Within r2SCAN+SOC, Pt4Ru5 (I4/mmm) (+3% uniaxial strain along [110]) is found to have a mean atomic volume of 14.4 A^3/atom.

Within LDA, cubic TiSrO3 (Pm-3m) is found to have a calculated Eg of 1.81 eV. In the lab, it shows a band gap of 3.2 eV (bulk).